First-principles data

With SevenNet-l3i5 (machine-learned potential), we obtain for In3AlN2P2 [R3m] an energy of mixing from Al2NP and In2NP in the R3m structure of 22.18 meV/atom.